Computed values

crystal  symmetry  system  theory  remark  result  expt.
Hf2N2Se  P63/mmc  -  PBEsol  -  B0 169 GPa  -
LaHBrI  R3m  at 1.5 GPa  HSE06+D3  -  computed minimum direct band gap 4.385 eV  -
Mg3HgO4  P-6m2  -  PBEsol  -  G_VRH 16.58 GPa; Young's modulus (Voigt–Reuss–Hill average) 47.47 GPa; second-order elastic constant C11 149.2 GPa; second-order elastic constant C12 144.9 GPa; second-order elastic constant C13 81.31 GPa; second-order elastic constant C33 146.4 GPa  -
Be2Hg4Se5Te  P3m1  -  SG4  -  computed band gap 0.00 eV  -
CdIn2GeO6  R-3  -  HSE06  -  computed minimum direct band gap 2.651 eV  -
LaLuScAg3  I4/mmm  -  r²SCAN+SOC  -  electronic DOS in a window of about ±0.4 eV centered on the Fermi energy 0.824 states/eV per atom  -
Zr3Ru3Ir3Al2In  Imm2  -  HSE06  -  mixing energy relative to ZrRuIrAl and ZrRuIrIn in the F-43m structure 5.064 meV/atom  -
HgCd2Zn3Te6  P3m1  -  HSE06  -  volume per atom 32.1 Å³ per atom  -
BaSrBiI  R3m  -  PET-OMat-S (machine-learned potential)  -  E_f -1.31 eV/atom  -
Fr2MgH4  I4/mmm  -  AM05+SOC  -  computed band gap 2.56 eV  -
Pd4Se  P-421c  -  r2SCAN  -  lattice parameter along the a axis 5.272 angstrom; length of lattice vector c 5.690 angstrom; mass per unit volume 10.60 g/cc; avg. NN distance rNN 2.470 angstrom; d_min(Se–first shell) 2.470 angstrom; longest Se–neighbour distance in the first coordination sphere 2.511 angstrom  a = 5.232, c = 5.647 Å (tetragonal), density 10.74 g/cm³ (pycnometry)
TiAl7  Fm-3m  -  vdW-DF-C09  -  volume per atom 16.2 Å³ per atom  -
Cs4TlBr5  I4  -0.5% isotropic strain within the (001) plane  PBEsol  -  lowest q = 0 optical phonon frequency ν_opt (minus sign if imaginary) 27.52 cm-1; mean electronic dielectric constant ε∞ 2.999; static refractive index n(0) averaged over directions 1.732; birefringence n∥ − n⊥ relative to the optic axis -0.011  -
SrNiAuCd  R3m  -  OFR2  -  volume per atom 22.9 Å³ per atom  -
MgHgS2  P-4m2  -  DD-PBE0  -  computed band gap 2.13 eV  -
ScIn2AlN4  R-3m  +2.4% isotropic strain within the (0001) plane  r2SCAN  -  volume per atom 11.7 Å³ per atom  -
SrAl2SnO6  R-3  -  PBEsol  -  hole effective mass (harmonic mean over directions) 1.915 m_e; G_VRH 61.56 GPa; Young's modulus (Voigt–Reuss–Hill average) 156.7 GPa; second-order elastic constant C11 284.7 GPa; second-order elastic constant C12 84.70 GPa; second-order elastic constant C13 39.74 GPa  -
LiSrAs  P-6m2  cell parameters taken from LiSrP  CAM-B3LYP  -  computed minimum direct band gap 4.317 eV  -
Fe2CoIr6  P-31m  -  HSE06  -  net magnetic moment μ 0.98 μB per atom  -
Lu2PtO2  I4/mmm  cell parameters taken from La2PtO2  HSE06  -  computed band gap 0.00 eV  -
Cu3Au-type CrPt3  -  -  LDA  without LO-TO splitting  maximum zone-center phonon frequency (no LO-TO splitting) 207 cm-1  -
Y2ZnPd3  R-3m  -  HSE06  -  B0 107 GPa  -
Ta3In  Pm-3n  -  LDA  -  volume per atom 17.7 Å³ per atom  -
WRu2In  P4/mmm  -  r2SCAN  -  E_f -0.01 eV/atom  -